Sc8Cd3Ag [C2/m], +3.38% shear strain between [010] and [100]
functional: r2SCAN
density of electronic states g(E) within roughly 0.4 eV on either side of the Fermi level: 1.292 states/eV per atom
elastic strain energy: 2.952 meV/atom
shear component of the stress tensor: 1.241 GPa

In₂Ge₃S₃Te₃ [R3m, no. 160]
functional: HSEsol
density of electronic states g(E) within roughly 0.4 eV on either side of the Fermi level: 0.170 states/eV per atom

MnRu₄Pb₃ [I4/mmm, no. 139]
functional: HISS
density of electronic states g(E) within roughly 0.4 eV on either side of the Fermi level: 0.306 states/eV per atom
maximum spin magnetic moment on a single atom: 4.460 Bohr magnetons

Hf2V6SiGe3 [C2], on the lattice of Hf2Ta6SiGe3
functional: LDA
density of electronic states g(E) within roughly 0.4 eV on either side of the Fermi level: 1.072 states/eV per atom